{"formula": "CdHgSSe", "sg": "#160", "xc": "r2SCAN", "a [Å]": 4.268, "lattice parameter c [Å]": 20.92, "ρ [g/cc]": 6.401, "average nearest-neighbor distance ⟨dNN⟩ [Å]": 2.592, "minimum interatomic distance [Å]": 2.568}
{"formula": "Fe6PdPt", "sg": "#123", "xc": "PBEsol", "a [Å]": 5.169, "lattice parameter c [Å]": 3.703}
{"formula": "Heusler Ni2MnSn", "sg": "Fm-3m", "xc": "PBE", "a [Å]": 6.058, "ρ [g/cc]": 8.694, "average nearest-neighbor distance ⟨dNN⟩ [Å]": 2.623, "minimum interatomic distance [Å]": 2.623, "lab value": "a = 6.048 Å (L2_1 (Heusler))"}
{"formula": "Na2Te4Zn3", "sg": "#215", "xc": "PBEsol", "a [Å]": 6.432}
{"formula": "NbSe8Ta", "sg": "#89", "xc": "PBEsol", "a [Å]": 5.885, "lattice parameter c [Å]": 6.362, "ρ [g/cc]": 6.825, "average nearest-neighbor distance ⟨dNN⟩ [Å]": 2.559, "minimum interatomic distance [Å]": 2.534}
{"formula": "Cd3S2Se", "sg": "I4/mmm", "xc": "r2SCAN", "a [Å]": 3.923, "lattice parameter c [Å]": 16.59}
{"formula": "α-cesium antimony chloride", "sg": "#150", "case": "Pb(Sb) defect, 1 of 4 replaced", "xc": "PBEsol", "a [Å]": 7.529, "lattice parameter c [Å]": 9.224, "mean dopant–neighbour distance over the 6 closest atoms [Å]": 2.751, "volumetric strain based on volume per atom [%]": 0.153}
{"formula": "tetragonal hafnium oxide", "xc": "PBE", "a [Å]": 3.605, "lattice parameter c [Å]": 5.229, "ρ [g/cc]": 10.29, "average nearest-neighbor distance ⟨dNN⟩ [Å]": 2.081, "minimum interatomic distance [Å]": 2.081, "lab value": "HfO2 (tetragonal, P42/nmc): density 10.1 g/cm³"}
{"formula": "HfGeO4", "sg": "Cmmm", "xc": "PBEsol", "a [Å]": 6.500, "b-axis length [Å]": 6.627, "lattice parameter c [Å]": 3.043, "ρ [g/cc]": 7.983, "average nearest-neighbor distance ⟨dNN⟩ [Å]": 1.937, "average distance d_avg from Ge to the 6 nearest atoms [Å]": 1.933}
{"formula": "Mg6ZnO7", "sg": "R-3m", "case": "N substituting for O (site 2 of 4), 14.3% N", "xc": "PBEsol", "a [Å]": 2.982, "lattice parameter c [Å]": 52.11, "mean dopant–neighbour distance over the 6 closest atoms [Å]": 2.202, "volumetric strain based on volume per atom [%]": 1.774}
{"formula": "AsIn2P", "sg": "#156", "case": "Pb(In) defect (site 3 of 6), 1 of 18 replaced", "xc": "LDA", "a [Å]": 4.212, "lattice parameter c [Å]": 20.58, "mean dopant–neighbour distance over the 4 closest atoms [Å]": 2.713, "volumetric strain based on volume per atom [%]": 1.212}
{"formula": "AsGaInP", "sg": "#8", "case": "Zn(In) defect (next to 1 As and 3 P), 1 of 9 replaced", "xc": "PBE", "a [Å]": 13.63, "b-axis length [Å]": 4.085, "lattice parameter c [Å]": 11.71, "mean dopant–neighbour distance over the 4 closest atoms [Å]": 2.411, "volumetric strain based on volume per atom [%]": -1.611}